crystal, space group, system, method, remark, ¹⁷⁷Hf Fermi contact hyperfine interaction [MHz], dipolar ¹⁷⁷Hf hyperfine coupling constant T (A∥ = a_iso + 2T) [MHz]
monoclinic HfO2, P21/c, "Te on O's site, charge -1, spin 1/2, on the O site with 3 Hf at a mean 2.08 Å, about C1 symmetry, nucleus: Hf with 7 O at 2.05 to 2.24 Å, 3.45 Å from the atom with the most spin", HSE06, "hardly checked against measurements for such a metal; the orbital term is left out, and may be large; the isotropic part lacks core polarization", 8.68, -0.30
ZrHfO4, "Pc, #7", "Ta on the Hf site adjacent to a vacant O site (Ta_Hf–Va_O), polar orthorhombic phase, Hf and Zr in alternate (001) planes, charge 0, spin 1/2, on the O site with 2 Hf and 2 Zr at a mean 2.19 Å, about C1 symmetry, nucleus: Hf with 6 O at 2.02 to 2.23 Å, 3.52 Å from the atom with the most spin", DD-PBE0 on HSE06 geometries, hardly checked against measurements for such a metal; the isotropic part lacks core polarization, -6.83, 0.57